First-principles data

Formula  System  Theory  Remark  Result
bare hexagonal La2O3(0001)  etch step *OH + *OH → *O + H2O(g) (H2O forming from OH and a neighbouring OH; once the site has reacted with 2 HBr), 1.20 nm² cell  r²SCAN+rVV10  the initial surface may have a lower form  slab valence band maximum (VBM) including surface states, relative to vacuum, before reaction -6.45 eV; slab conduction band minimum (CBM) including surface states, relative to vacuum, before reaction -2.28 eV
reaction Co(cyclo[C(CHCH3)CHCHCHCH])* → Co* + cyclo[C(CHCH3)CHCHCHCH]* on Co/Si-terminated CoSi2(110)  -  optB88-vdW//rev-vdW-DF2  this method puts whole depositions too far uphill; the surface itself rearranges  energy change of the surface reaction, each species adsorbed on its own -0.43 eV